Calculated properties

formula  symmetry  system  theory  remark  result
rutile-phase TiO2 containing 4 Sc and 4 Ta in place of Ti atoms per 8 formula units  -  lowest-energy configuration found, zero stress, space group P-421m, axes of the ideal rutile cell with a ≤ b  DFT (PBEsol)  not checked against measurements  unit cell parameter a 4.746 angstrom; cell parameter along the b axis 4.746 angstrom; lattice constant c 3.135 angstrom; volume per f.u. 35.30 Å^3
CH3CHCHC(ads) → CH2CHCHC(ads) + H(ads) on Si-terminated C54-phase TiSi2(111)  -  -  r²SCAN+rVV10//rev-vdW-DF2  the same calculation in rev-vdW-DF2 missed its lab check; the surface itself rearranges  activation energy (Ea) relative to the adsorbed reactant state 1.33 eV
aqueous-phase reaction GeH(SiH3)2-GeH3 + H2O (Ge–Ge cleavage, SiGe cluster model)  -  neat H₂O, direct path not via an adduct, 3 added explicit H₂O  ωB97M-V/SMD//B3LYP-D4  this method missed its lab check; in ωB97M-V/SMD it lies below a neighboring minimum, so is no barrier from that side  Gibbs free energy of the second transition state (H transfer) relative to the separated reactants at 25 °C 160.5 kJ mol⁻¹
NbO⁺ + OH + 2e⁻ channel in electron ionization of gas-phase NbO(OH)  -  -  ωB97M-V//ωB97X-D3(BJ)  not checked against measurements  Eth (thermochemical, 0 K) 11.68 eV
the gas-phase dissociative electron attachment e⁻ + SnF3Cl → SnF3⁻ + Cl  -  -  B2GP-PLYP-D3(BJ)//ωB97X-D3(BJ)  not checked against measurements  Eth (thermochemical, 0 K) -0.68 eV
bare Mo(110)  -  octylphosphonic acid adsorbed, 1.54 nm² cell  RPBE//r²SCAN+rVV10  not checked against measurements; crowded by its periodic images  adsorption energy for molecular (undissociated) adsorption, negative if favourable 0.06 eV
bare (110) face of RuAl  -  surface Ru atom (bonded to 6 Al and 4 Ru, and to C and Ga of the adsorbate; 0.2 Å above the adsorbate-free surface's top heavy atom) beside intact adsorbed GaEt3, at a coverage of 1.00/nm²  PBEsol ΔSCF on r²SCAN+rVV10 geometries  its lab check passed, but had no case like this; partly dissociated, with a bond stretched by over 18%; at best metastable, as a reacted form is lower  XPS chemical shift of Ru 3d5/2 from the substrate component 0.24 eV
hexagonal Ru  P63/mmc  hop of a single V impurity into an adjacent Ru vacancy, jump vector (1, 1, 0) in fractional coordinates, jump length 2.7 Å  LAK + a wind-force scattering model  the same calculation in r2SCAN missed its lab check; its sign is often wrong in transition metals  electromigration wind-force coefficient K, Z*_wind × ρ, with j parallel to the jump vector (negative = force in the direction of electron flow) 140 uOhm cm